When orthorhombic CaPb3Mo2O10 (Pmm2, no. 25) is calculated with r2SCAN+rVV10, the mean distance from Ca to its 4 nearest neighbours is 2.287 Å.